DFT results

Q: What does RPBE on r²SCAN+rVV10 geometries give for a shorted metal-ferroelectric-metal structure of Pca2_1 Hf0.5Zr0.5O2(001) with O-terminated RuO2(100) as top and bottom electrodes (8 cation planes thick, ordered alloy, rutile RuO2 strained to fit the film, abrupt single-domain model, polarization counted from cubic fluorite, with 1/2 O removed and 1/2 N added for each outermost cation at its top interface, polarized toward the top interface) (remark: not checked against measurements; an electrode reconstructed; an energy is sensitive to spin; the film became distorted at an interface; the reference film became distorted at an interface; includes any change in the interface's reconstruction)?
A: The energy change from the stoichiometric interface (relative to O2 and N2 at 0 K, uncorrected) is 2.97 eV per O replaced.

Q: What does PBEsol with a finer k-mesh on r²SCAN+rVV10 geometries give for a shorted FeCAP made of (001)-oriented Pca21 ZrO2 and Mo(110) electrodes (8 cation planes, body-centred cubic Mo strained to fit the film, ideally sharp interfaces, monodomain, P taken relative to cubic fluorite, top interface with 1/2 F added and 1/2 O removed per outermost cation, P toward the top interface) (remark: not checked against measurements; includes any change in the interface's reconstruction)?
A: The energy change from the stoichiometric interface (relative to O2 and F2 at 0 K, uncorrected) is 0.25 eV per O replaced.

Task: estimate the r²SCAN+rVV10 result for a shorted metal-ferroelectric-metal structure of Pca2_1 Hf0.5Zr0.5O2(001) with Ti-terminated TiN(111) as top and bottom electrodes (8 cation planes thick, ordered alloy, rock-salt TiN strained to fit the film, abrupt single-domain model, polarization counted from cubic fluorite, with 1/2 O removed and 1/2 N added for each outermost cation at its top interface, polarized away from the top interface) (remark: not checked against measurements; the film became distorted at an interface; the reference film became distorted at an interface; includes any change in the interface's reconstruction).
Answer: energy change from the stoichiometric interface (relative to O2 and N2 at 0 K, uncorrected) 1.99 eV per O replaced

Q: What does PBEsol with a finer k-mesh on r²SCAN+rVV10 geometries give for a shorted FeCAP made of (001)-oriented Pca21 ZrO2 and W(110) electrodes (8 cation planes thick, bcc W strained to fit the film, abrupt single-domain model, polarization counted from cubic fluorite, with 1/2 O removed and 1/2 F added for each outermost cation at its top interface, polarized away from the top interface) (remark: not checked against measurements; includes any change in the interface's reconstruction)?
A: The energy change from the stoichiometric interface (relative to O2 and F2 at 0 K, uncorrected) is 0.49 eV per O replaced.

Task: estimate the RPBE on r²SCAN+rVV10 geometries result for a shorted FeCAP made of (111)-oriented Pca21 ZrO2 and Ru(0001) electrodes (6 cation planes thick, hcp Ru strained to fit the film, abrupt single-domain model, polarization counted from cubic fluorite, with 1/2 O removed and 1/2 F added for each outermost cation at its top interface, polarized toward the top interface) (remark: not checked against measurements; includes any change in the interface's reconstruction).
Answer: energy change from the stoichiometric interface (relative to O2 and F2 at 0 K, uncorrected) -0.15 eV per O replaced

Q: What does LDA on r²SCAN+rVV10 geometries give for a shorted capacitor of polar (Pca21) Hf0.5Zr0.5O2 (111) between Rh(111) electrodes (6 cation planes thick, ordered alloy, fcc Rh strained to fit the film, abrupt single-domain model, polarization counted from cubic fluorite, with 1/2 O removed and 1/2 N added for each outermost cation at its top interface, polarized away from the top interface) (remark: not checked against measurements; includes any change in the interface's reconstruction)?
A: The energy change from the stoichiometric interface (relative to O2 and N2 at 0 K, uncorrected) is 2.26 eV per O replaced.